First-principles data

According to vdW-DF-cx, triclinic LaYO₄ [No. 1] has an electron effective mass m* of 0.70 m0. According to GGA-PBEsol, monoclinic InGaAlN₃ [No. 8] has an electron effective mass m* of 0.16 m0. At the r²SCAN level, monoclinic Mn₂HfGeN₄ [No. 8] (remark: not the ground state) shows a theoretical band gap of 0.00 eV. According to HSE, trigonal PtPbBiO₆ [No. 149] has a density of states within about 0.2 eV of the Fermi energy of 0.277 states/eV per atom. According to HSE, trigonal Ni₂In₃ [No. 164] has a density of states within about 0.2 eV of the Fermi energy of 0.250 states/eV per atom. At the r²SCAN level, tetragonal Ge₅Sn₃ [No. 115] shows a formation energy from the elements of 0.08 eV/atom. According to evGW0@r2SCAN, tetragonal Ba₂BeN₂ [No. 139] ([100] axis strained uniaxially by -1.5%) has a theoretical band gap of 1.54 eV. According to r²SCAN, hexagonal Zr₅MoC₂N₄ [No. 187] has a basal-plane resistivity due to electron-phonon scattering at 300 K of 40.24 uOhm cm, an e-ph resistivity at 300 K (I ∥ c) of 92.17 uOhm cm, an e-ph coupling constant of 0.503 and an electronic MFP λe (T = 300 K) of 4.524 nm. At the HSE level, orthorhombic NiCoAl [No. 63] shows a net magnetization of 0.64 μ_B/atom. According to PET-OMat-S (machine-learned potential), tetragonal Ti₃Co₂Cu [No. 123] has an isotropic shear modulus μ (Hill approximation) of 40.56 GPa, a Hill-averaged Young's modulus of 111.1 GPa, a C11 of 174.9 GPa, a C12 of 123.9 GPa, a C13 of 126.0 GPa and a C33 of 180.2 GPa. At the HSE level, hexagonal MgZnSSe [No. 186] (P = 4 GPa) shows a theoretical lowest direct band-gap energy E_dir of 3.371 eV. At the r2SCAN+SOC level, A15 V₃Ir ([001] axis strained uniaxially by +3%) shows a density of states within about 0.2 eV of the Fermi energy of 0.551 states/eV per atom, a strain energy per atom of 15.05 meV atom⁻¹ and a uniaxial stress (+ tensile, − compressive) of 11.68 GPa. According to GGA-PBEsol, Sr2CN2ClBr [Cm] has a Debye temperature derived from elastic moduli of 255.8 K. According to r²SCAN, tetragonal Rb₂Ca₂H₄ClF [No. 139] has a formation energy from the elements of -1.36 eV/atom. At the r²SCAN level, tetragonal Hf₃Se₂ [No. 139] shows a theoretical band gap of 0.00 eV. At the r2SCAN+rVV10 level, trigonal HfMoSe₃Te [No. 156] shows a cell volume per atom of 24.0 Å3/atom.